formula & symmetry & case & functional & remark & result \\
\hline
cubic Au1 In2 Na3 & Fd-3m, no. 227 & - & r2SCAN & - & phonon energy ħω below which 50% of the resistivity ρ(77 K) arises 8.6 meV \\
rock-salt BaTe & Fm-3m & - & r²SCAN+rVV10 & - & upper limit of the phonon spectrum 141 cm^-1; highest longitudinal-optic mode frequency at the Brillouin zone centre 141 cm^-1; average phonon frequency ⟨ω⟩ 82 cm^-1; Debye temperature θD from the average phonon frequency 157 K; widest gap in the phonon density of states 0 cm^-1; ZPVE 15.2 meV atom⁻¹ \\
Sr3MnN3 & Cmcm & at 600 K & r2SCAN & - & lattice thermal conductivity κL 2.0 W m⁻¹ K⁻¹; lattice thermal conductivity without isotope scattering 2.0 W m⁻¹ K⁻¹; κL at 100 nm grain size 1.6 W m⁻¹ K⁻¹; lattice thermal diffusivity 0.92 mm²/s; heat capacity at constant volume (Cv) 2.20 MJ/(m³ K); heat-capacity-weighted mean anharmonic linewidth relative to frequency (%) 5.3 \\
wurtz-stannite Li2CdSnS4 & - & - & r2SCAN & - & elastic modulus c11 76.3 GPa; elastic modulus c12 29.6 GPa; elastic modulus c13 25.4 GPa; elastic modulus c22 54.5 GPa; elastic modulus c23 23.7 GPa; elastic modulus c33 71.3 GPa \\
La(H2PO2)3 & P-1 & at 300 K & r2SCAN & - & phonon thermal conductivity along the a axis 1.5 W m⁻¹ K⁻¹; LTC along the b-axis 1.4 W m⁻¹ K⁻¹; phonon thermal conductivity parallel to c 1.3 W m⁻¹ K⁻¹ \\
orthorhombic gallium tantalate & Pnc2, no. 30 & - & r2SCAN & - & upper bound on the polarization switching barrier 68.5 meV atom⁻¹; upper limit on the depth of the polar energy well 68.5 meV atom⁻¹; energy of the nonpolar reference structure relative to the polar phase 68.5 meV atom⁻¹ \\
trigonal Al1 Ba1 F6 In1 & P3m1, no. 156 & - & r2SCAN & without LO-TO splitting & top zone-centre optical mode 577 cm^-1 \\
rhombohedral Al4C3 & R-3m & - & r2SCAN & - & average linear thermal expansivity at T = 300 K 5.8 10⁻⁶/K; average linear CTE (300–1000 K) 7.7 10⁻⁶/K; direction-averaged linear thermal expansivity at 300 K from a full quasi-harmonic calculation 5.9 10⁻⁶/K; Gruneisen constant at 300 K 1.22; thermal pressure coefficient at 300 K 2.9 MPa/K; relative volume increase due to zero-point motion 0.92 % of volume \\